First-principles data

Compound & Symmetry & Functional & Remark & Mixing enthalpy with respect to P63/mmc NbS$_2$ and P63/mmc VS$_2$ [meV atom⁻¹] \\
\hline
NbV$_3$S$_8$ (niobium vanadium sulfide) & Imm2 & r²SCAN+D3(BJ) & doubtful: the reference from which the result counts may be unsound & 6.532 \\